Computed values

When AlH3(N(CH3)3) adsorbed on Al/Sc-terminated Al3Sc(111) precovered with 2.5 acac per nm² (2.03 nm² cell, acac: acetylacetonate) is calculated with RPBE//rev-vdW-DF2 (remark: the same calculation in rev-vdW-DF2 missed its lab check on clean surfaces; it may split as it lands; an adsorbed state may be short-lived; the clean surface's cell may differ in width), the coverage-induced change in adsorption energy from the clean surface (positive if weaker) is 1.27 eV.
We ran r2SCAN+rVV10//rev-vdW-DF2 on CH2OH on Cp-precovered Rh(211) (1.7 Cp/nm²) (supercell area of 1.78 nm²) (remark: the same calculation in rev-vdW-DF2 missed its lab check on clean surfaces; the search may have missed a lower arrangement of the layer; the slab's lower magnetic state isn't used; the clean surface's cell may differ in width) and found that its coverage-induced change in adsorption energy from the clean surface (positive if weaker) is 0.11 eV.
When (CH3)2NNH2 adsorbed on Mo(110) with a precoverage of 10.7 NH nm⁻² (supercell area of 1.12 nm²) is calculated with rev-vdW-DF2 (remark: this method missed its lab check on clean surfaces; it binds differently on the clean surface), the coverage-induced change in adsorption energy from the clean surface (positive if weaker) is 1.15 eV.
We ran optB88-vdW//rev-vdW-DF2 on SiH3N(CH3)2 adsorbed on Si-terminated NiSi2(111) precovered with 8.7 Cl per nm² (1.15 nm² cell) (remark: the same calculation in rev-vdW-DF2 missed its lab check on clean surfaces; the surface itself rearranges; it binds differently on the clean surface) and found that its coverage-induced change in adsorption energy from the clean surface (positive if weaker) is 0.42 eV.
When CH3OH on Ru(10-15) + 1.2 chd/nm² precoverage (1.69 nm² cell, chd: 1,3-cyclohexadiene) is calculated with optB88-vdW//rev-vdW-DF2 (remark: the same calculation in rev-vdW-DF2 missed its lab check on clean surfaces; the clean surface's cell may differ in width), the coverage-induced change in adsorption energy from the clean surface (positive if weaker) is 0.19 eV.
When atomic Cl adsorbed on Co/Si-terminated CoSi(100) precovered with 1.3 iPr-amd per nm² (1.56 nm² cell, iPr-amd: N,N'-diisopropylacetamidinate) is calculated with rev-vdW-DF2 (remark: this method missed its lab check on clean surfaces; the clean surface's cell may differ in width), the coverage-induced change in adsorption energy from the clean surface (positive if weaker) is -0.10 eV.
When Al(C2H5)3(ads) on RuAl(100) (Al-term., 7.4 CO/nm² preadsorbed) (supercell area of 1.07 nm²) is calculated with RPBE//rev-vdW-DF2 (remark: the same calculation in rev-vdW-DF2 missed its lab check on clean surfaces; the layer rearranges into a lower form than its reference; it binds differently on the clean surface), the coverage-induced change in adsorption energy from the clean surface (positive if weaker) is 1.42 eV.
When adsorbed SiHCl3 on Si-terminated Mo3Si(110) carrying 16.3 pre-adsorbed O per nm² (supercell area of 1.35 nm²) is calculated with optB88-vdW//rev-vdW-DF2 (remark: the same calculation in rev-vdW-DF2 missed its lab check on clean surfaces; the surface itself rearranges; the layer rearranges into a lower form than its reference; the search may have missed a lower arrangement of the layer; may include a further rebuilding of the surface; it binds differently on the clean surface), the coverage-induced change in adsorption energy from the clean surface (positive if weaker) is 0.02 eV.
When CH3CH2OH adsorbed on Ir(111) with a precoverage of 2.9 CH2CHCH2 nm⁻² (supercell area of 1.03 nm²) is calculated with RPBE//rev-vdW-DF2 (remark: the same calculation in rev-vdW-DF2 missed its lab check on clean surfaces; it binds differently on the clean surface), the coverage-induced change in adsorption energy from the clean surface (positive if weaker) is 0.33 eV.
When Al(CH3)2Cl adsorbed on Al-terminated γ-TiAl(110) precovered with 4.4 N(CH3)2 per nm² (supercell area of 1.37 nm²) is calculated with rev-vdW-DF2 (remark: this method missed its lab check on clean surfaces; it binds differently on the clean surface), the coverage-induced change in adsorption energy from the clean surface (positive if weaker) is 0.80 eV.
When SiH3SiH2SiH2* on Si-terminated NbSi2(10-12) precovered with 13.7 Si*/nm² (supercell area of 1.53 nm²) is calculated with optB88-vdW//rev-vdW-DF2 (remark: the same calculation in rev-vdW-DF2 missed its lab check on clean surfaces; an adsorbed state may be short-lived; the layer has a lower arrangement that the search missed), the coverage-induced change in adsorption energy from the clean surface (positive if weaker) is 0.42 eV.
We ran rev-vdW-DF2 on WO2* on Si-terminated tetragonal WSi2(112) with O* preadsorbed at 12.9 nm⁻² (supercell area of 1.24 nm²) (remark: this method missed its lab check on clean surfaces; the surface itself rearranges; the layer rearranges into a higher form than its reference, and a lower one may exist; may include a further rebuilding of the surface; the clean surface was searched harder than the layer) and found that its coverage-induced change in adsorption energy from the clean surface (positive if weaker) is 1.61 eV.